Computed values

Ag2 B1 In1 Te4 (I-4) by r2SCAN => density ρ 6.08 g/cm3, E_compound − E_competing phases 100 meV atom⁻¹, atomisation energy per atom 3.03 eV atom⁻¹
As1 In1 Si1 (Imm2) by r2SCAN+rVV10 => density ρ 4.80 g/cm3, E_compound − E_competing phases 93 meV atom⁻¹, atomisation energy per atom 3.66 eV atom⁻¹
Ge1 O6 Ta1 Y1 (P312) by r2SCAN => density ρ 6.66 g/cm3, E_compound − E_competing phases 66 meV atom⁻¹, atomisation energy per atom 6.58 eV atom⁻¹
Sc1 Zr2 (Cmcm) by r2SCAN => density ρ 5.31 g/cm3, E_compound − E_competing phases 50 meV atom⁻¹, atomisation energy per atom 5.10 eV atom⁻¹, total density of states (TDOS) at EF 1.21 per eV per atom
KBaHfTaO6 (P4/nmm) by r2SCAN => density ρ 7.64 g/cm3, atomisation energy per atom 6.70 eV atom⁻¹
Au2 In3 (P-3m1) by r2SCAN => density ρ 10.55 g/cm3, E_compound − E_competing phases 69 meV atom⁻¹, atomisation energy per atom 3.04 eV atom⁻¹, total density of states (TDOS) at EF 0.34 per eV per atom
Li2ScZrSb8O15N (C2) by r2SCAN+rVV10 => density ρ 5.22 g/cm3, E_compound − E_competing phases 35 meV atom⁻¹, atomisation energy per atom 4.86 eV atom⁻¹
Li2 Pt1 Sb1 (F-43m) by r2SCAN => density ρ 8.75 g/cm3, E_compound − E_competing phases -21 meV atom⁻¹, atomisation energy per atom 3.57 eV atom⁻¹, total density of states (TDOS) at EF 0.30 per eV per atom
In6TeO12 (R-3) by r2SCAN => density ρ 7.16 g/cm3, E_compound − E_competing phases 4 meV atom⁻¹, atomisation energy per atom 4.39 eV atom⁻¹
Na2LiSi3 (C2/c) by r2SCAN => density ρ 1.74 g/cm3, E_compound − E_competing phases 33 meV atom⁻¹, atomisation energy per atom 3.04 eV atom⁻¹
Ni1 O2 Zn1 (R-3m) by r2SCAN+U => density ρ 6.86 g/cm3, E_compound − E_competing phases 61 meV atom⁻¹
Ag3 O8 Pd3 Y1 (R-3m) by r2SCAN+rVV10 => density ρ 6.18 g/cm3, E_compound − E_competing phases 104 meV atom⁻¹, atomisation energy per atom 4.30 eV atom⁻¹, total density of states (TDOS) at EF 0.09 per eV per atom
TlAs2O6 (P-31m) by r2SCAN+rVV10 => density ρ 6.84 g/cm3, E_compound − E_competing phases 52 meV atom⁻¹, atomisation energy per atom 4.08 eV atom⁻¹, total density of states (TDOS) at EF 0.23 per eV per atom
VAl (Fd-3m) by r2SCAN => density ρ 4.49 g/cm3, E_compound − E_competing phases 197 meV atom⁻¹, atomisation energy per atom 4.29 eV atom⁻¹, total density of states (TDOS) at EF 0.74 per eV per atom
Bi1 Se2 W1 (P-6m2) by r2SCAN+rVV10 => density ρ 9.00 g/cm3, E_compound − E_competing phases 174 meV atom⁻¹, atomisation energy per atom 4.37 eV atom⁻¹, total density of states (TDOS) at EF 0.22 per eV per atom
Fe1 Zn7 (Fm-3m) by r2SCAN => density ρ 7.82 g/cm3, E_compound − E_competing phases 25 meV atom⁻¹, atomisation energy per atom 1.85 eV atom⁻¹, total density of states (TDOS) at EF 0.28 per eV per atom [experiment: Fe1 Zn7 (δ1, P63/mmc): density 7.25 g/cm³]
H3 S2 Zr2 (R3m) by r2SCAN => density ρ 4.86 g/cm3, E_compound − E_competing phases 90 meV atom⁻¹, atomisation energy per atom 4.52 eV atom⁻¹, total density of states (TDOS) at EF 0.55 per eV per atom
Zn2PdV2O8 (P-1) by r2SCAN => density ρ 4.78 g/cm3, E_compound − E_competing phases 22 meV atom⁻¹, atomisation energy per atom 4.96 eV atom⁻¹
Nb1 Ni2 Zn1 (Pmmn) by r2SCAN => density ρ 8.87 g/cm3, E_compound − E_competing phases 35 meV atom⁻¹, atomisation energy per atom 4.53 eV atom⁻¹, total density of states (TDOS) at EF 0.55 per eV per atom
Ca3 Cu1 Si7 Y1 (P-6m2) by r2SCAN => density ρ 3.29 g/cm3, E_compound − E_competing phases 46 meV atom⁻¹, atomisation energy per atom 4.42 eV atom⁻¹, total density of states (TDOS) at EF 0.38 per eV per atom
Cu1 Ni6 O12 (C2/m) by r2SCAN => density ρ 5.31 g/cm3, E_compound − E_competing phases 49 meV atom⁻¹, atomisation energy per atom 4.36 eV atom⁻¹, total density of states (TDOS) at EF 0.35 per eV per atom
1T-TiSe2 by r2SCAN+D4 => density ρ 5.10 g/cm3, E_compound − E_competing phases -42 meV atom⁻¹, total density of states (TDOS) at EF 0.16 per eV per atom [experiment: density 5.26 g/cm³ (hexagonal)]
As4 Mg1 Si2 Zn1 (I-4) by r2SCAN => density ρ 4.12 g/cm3, E_compound − E_competing phases 14 meV atom⁻¹, atomisation energy per atom 3.34 eV atom⁻¹
Cs6PdTa4Cl4F24 (P-1) by r2SCAN+rVV10 => density ρ 4.62 g/cm3, E_compound − E_competing phases 5 meV atom⁻¹, atomisation energy per atom 4.99 eV atom⁻¹
Be1 Ir4 Si2 (Pnma) by PBEsol => density ρ 15.78 g/cm3, E_compound − E_competing phases 32 meV atom⁻¹, total density of states (TDOS) at EF 0.21 per eV per atom
Ag1 Cu2 P7 Sn1 (P2_1/m) by r2SCAN => density ρ 4.69 g/cm3, E_compound − E_competing phases 29 meV atom⁻¹, atomisation energy per atom 3.54 eV atom⁻¹
Ti3C2H (P-3m1) by r2SCAN => density ρ 4.64 g/cm3, E_compound − E_competing phases 56 meV atom⁻¹, atomisation energy per atom 6.11 eV atom⁻¹, total density of states (TDOS) at EF 0.51 per eV per atom
S1 Tl2 (P-3m1) by HSE06+D3 => density ρ 8.43 g/cm3, E_compound − E_competing phases 18 meV atom⁻¹ [experiment: S1 Tl2 (carlinite, R-3): density 8.39 g/cm³ (single crystal)]
In2 O3 (P2_1/c), spin polarization neglected by r2SCAN => density ρ 7.01 g/cm3, atomisation energy per atom 4.45 eV atom⁻¹ [experiment: In2 O3 (Ia-3): cohesive energy 4.46 eV per atom (heats of formation); In2 O3 (cubic bixbyite, Ia-3): density 7.17 g/cm³ (298 K)]
Al1 Co3 Cu5 Ga1 O10 (R3m) by r2SCAN+U => density ρ 6.19 g/cm3, E_compound − E_competing phases 8 meV atom⁻¹
CdIn (I41/a) by r2SCAN => density ρ 7.38 g/cm3, atomisation energy per atom 1.69 eV atom⁻¹, total density of states (TDOS) at EF 0.40 per eV per atom
As1 Fe3 (Cmcm) by r2SCAN => density ρ 7.74 g/cm3, E_compound − E_competing phases 25 meV atom⁻¹, atomisation energy per atom 4.25 eV atom⁻¹, total density of states (TDOS) at EF 0.45 per eV per atom